Simulation summary

At the r2SCAN+rVV10 level, glassy Ti₀.₆₇Nb₀.₂₅Si₀.₀₈O₂.₁₂₅ (remark: a learned potential made the glass) shows a mean Born charge (Nb) of 6.20 e, a mean Born charge (O) of -2.53 e, a mean Born charge (Si) of 4.13 e and a mean Born charge (Ti) of 5.17 e.
According to r2SCAN+rVV10, amorphous Si79Al21 oxynitride with 60% N (remark: a learned potential made the glass) has a mean Born charge (Al) of 2.84 e, a mean Born charge (N) of -2.30 e, a mean Born charge (O) of -1.94 e and a mean Born charge (Si) of 3.22 e.
At the r2SCAN+rVV10 level, non-crystalline 91SiO2·9TiO2 (remark: a learned potential made the glass) shows a mean Born charge (O) of -1.67 e, a mean Born charge (Si) of 3.31 e and a mean Born charge (Ti) of 3.69 e.
According to r2SCAN+rVV10, glassy Ge₁₅Se₇₅Te₁₀ (remark: a learned potential made the glass) has a mean Born charge (Ge) of 2.43 e, a mean Born charge (Se) of -0.58 e and a mean Born charge (Te) of 0.70 e.
According to r2SCAN+rVV10, glassy Al₀.₅₄Si₀.₄₆O₁.₇₃ (remark: a learned potential made the glass) has a mean Born charge (Al) of 2.73 e, a mean Born charge (O) of -1.70 e and a mean Born charge (Si) of 3.18 e.
At the r2SCAN+rVV10 level, glassy (TeO₂)₀.₇(WO₃)₀.₂(La₂O₃)₀.₁ (remark: a learned potential made the glass) shows a mean Born charge (La) of 4.54 e, a mean Born charge (O) of -2.15 e, a mean Born charge (Te) of 4.20 e and a mean Born charge (W) of 5.46 e.
According to r2SCAN+rVV10, glassy Si–N–H (54 at.% Si, 12 at.% N and 34 at.% H, 2.168 g/cc) (remark: a learned potential made the glass) has a mean Born charge (H) of -0.53 e, a mean Born charge (N) of -2.96 e and a mean Born charge (Si) of 0.98 e.
At the r2SCAN+rVV10 level, amorphous Hf50Sc50 oxide (remark: a learned potential made the glass) shows a mean Born charge (Hf) of 4.94 e, a mean Born charge (O) of -2.50 e and a mean Born charge (Sc) of 3.78 e.
According to r2SCAN+rVV10, non-crystalline 52.9SiO2·25.7B2O3·21.3Y2O3 (remark: a learned potential made the glass) has a mean Born charge (B) of 2.25 e, a mean Born charge (O) of -1.79 e, a mean Born charge (Si) of 3.26 e and a mean Born charge (Y) of 3.64 e.
At the r2SCAN+rVV10 level, glassy Zr₀.₆₄Ti₀.₀₈Nb₀.₀₆Te₀.₂₂O₂.₀₃ (remark: a learned potential made the glass) shows a mean Born charge (Nb) of 5.80 e, a mean Born charge (O) of -2.48 e, a mean Born charge (Te) of 4.39 e, a mean Born charge (Ti) of 4.73 e and a mean Born charge (Zr) of 5.25 e.
At the r2SCAN+rVV10 level, glassy silicon-hydrogen (50 at.% Si and 50 at.% H, 2.073 g/cc) (remark: a learned potential made the glass) shows a mean Born charge (H) of -0.60 e and a mean Born charge (Si) of 0.60 e.
At the r2SCAN+rVV10 level, amorphous In38Ga35Sn27 oxide (remark: a learned potential made the glass) shows a mean Born charge (Ga) of 2.99 e, a mean Born charge (In) of 3.31 e, a mean Born charge (O) of -2.08 e and a mean Born charge (Sn) of 4.02 e.